compound & space group & case & method & remark & result \\
\hline
orthorhombic Ni5Al3 & No. 65 & substitutional Ni on the Al sublattice paired with a single Al vacancy, with the a axis shorter than b & r²SCAN & not checked against measurements; a lower form of the defect may exist & binding energy (positive if they attract) (Al vacancy and Ni on Al's site) -0.06 eV \\
bare (0001)-oriented cobalt surface & - & ordered monolayer of the carboxylic acid C12H24O2 (R-COOH → RCOO* + ½ H2, R = undecyl) & optB88-vdW on rev-vdW-DF2 geometries & not checked against measurements; a small difference, which magnifies errors & reaction energy per added molecule (on going from 3.81 to 4.76 per nm², negative if favourable) -2.6 eV; reaction energy per added molecule (on going from 4.76 to 5.44 per nm², negative if favourable) -2.0 eV \\
GaN (wurtzite), Zn content 16.7% and Sn content 16.7% of cation sites & - & stress-free, one quasi-random Ga32Zn8Sn8N48 cell & r2SCAN+rVV10 & - & mean Born effective charge of Ga (perpendicular to c) 2.68 e; mean Born effective charge of Ga (along c) 2.80 e; mean Born effective charge of Zn (perpendicular to c) 1.96 e; mean Born effective charge of Zn (along c) 2.08 e; mean Born effective charge of Sn (perpendicular to c) 3.28 e; mean Born effective charge of Sn (along c) 3.53 e \\
reaction Ni(acac)2(g) + 2/3 Si3H8(g) → NiSi2(s) + 2 CH3C(O)CHCCH2(g) + 5/3 H2(g) + 2 H2O(g) & - & acac: acetylacetonate & CCSD(T) with measured sublimation enthalpies and rev-vdW-DF2's formation energy of the solid & - & reaction enthalpy at 298 K 1.44 eV \\